Calculated properties

SevenNet-0 (machine-learned potential) gives monoclinic Mo3WAl2 [P2/m] (remark: doubtful: the cell and its end members may not have kept one structure) an energy of mixing from WMo and AlMo in the P2/m structure of 73.95 meV/atom.

revTPSS gives AlW2Mo3 [Pm] (remark: doubtful: it includes the strain energy of another functional's geometry) an energy of mixing from WMo and AlMo in the P2/m structure of -2.889 meV/atom.